EAM (force field) gives orthorhombic Au2 Pd1 Ti1 (Pmmn) an isotropic shear modulus μ (Hill approximation) of 31.51 GPa, a polycrystalline Young's modulus (Hill) of 88.27 GPa, a Poisson's ratio (Hill) of 0.401, a polycrystalline P-wave velocity of 3.761 km s⁻¹, an isotropic aggregate V_S of 1.531 km s⁻¹ and a Θ_D (elastic) of 200.9 K.
r2SCAN meta-GGA gives a neutral Pb-on-S antisite (next to 6 Pb) in PbSnS2 (R-3m) (32-atom cell) (remark: doubtful) a total spin moment m_s of the cell of 0.415 μ_B and a maximum local spin moment of 0.055 μ_B.
revTPSS gives substitutional Co on the Mn site in Heusler MnRu2Sb (1 in 8) (remark: doubtful: it includes the strain energy of another functional's geometry) a ΔE_sub of 0.76 eV.
HSE03 predicts that a neutral Sb antisite on the Ni site in tetragonal Ca1 Ni1 Sb2 (P4/nmm) (32-atom cell) has a density of states within about 0.4 eV of the Fermi energy of 0.401 states/eV per atom.